Computed values

crystal	space group	case	functional	atomic volume [Å³ per atom]
TiWO5	Pmn21	at 15 GPa	PET-MAD-S 1.6 (machine-learned potential)	12
MgTe2Zn	Pmn21, no. 31	-	PBEsol	31
Mo2SeTe3	P3m1, no. 156	+1.2% biaxial strain in the (0001) plane	rev-vdW-DF2	24
CIn2Pt10Te	Pmmm, no. 47	-	SevenNet-l3i5 (machine-learned potential)	17
C6Si2Ta7W	Cm, no. 8	-	PBE	13
Co2Ni	Cm, no. 8	+2% uniaxial strain along [001]	r²SCAN	11
GeSi2	C2/m, no. 12	-3% biaxial strain in the (001) plane	Tersoff (force field)	20
Co4GeSi3	R3, no. 146	-	PBE	11